Simulation summary

| Formula | Symmetry | System | Functional | Remark | Computed smallest direct gap [eV] |
|---|---|---|---|---|---|
| Na6MgSn2 intermetallic | C2/m | (001)-oriented surface, 9.2 Å thick | HSE06 | - | 0.301 |
| Cu2ZnSiO4 (010) surface | C2/m | 7.0 Å thick | r2SCAN+rVV10 | - | 1.258 |
| Ba2MgBi2 | Cmc21 | (110) surface, 19.2 Å film | HSE06 | - | 0.942 |
| Bi2S2Se | Immm | (100) surface, 12.2 Å film | r2SCAN | doubtful: the cells may differ in a second way, such as a distortion that only some of them made, so their differences needn't come from the stated change | 1.587 |